Computed values

crystal, symmetry, functional, formation energy [eV/atom]
tetragonal Li4S4Zr, "I-42m, no. 121", LDA, -1.42